Calculated properties

[MACE-MPA-0 (machine-learned potential)] Ba₂AsTaO₆ (P4/mmm, no. 123): lowest ω_opt(Γ) (< 0 if imaginary) = -406.9 cm⁻¹
[Stillinger-Weber (force field)] ordered Cd₀.₂₅Hg₀.₇₅Te (P4̄m2, no. 115): lowest ω_opt(Γ) (< 0 if imaginary) = 37.24 cm⁻¹
[rev-vdW-DF2] r-boron nitride (R3m, no. 160): lowest ω_opt(Γ) (< 0 if imaginary) = 742.3 cm⁻¹
[PBE+D3(BJ)] ordered TiNCl₀.₅Br₀.₅ (Pmm2, no. 25): lowest ω_opt(Γ) (< 0 if imaginary) = 78.25 cm⁻¹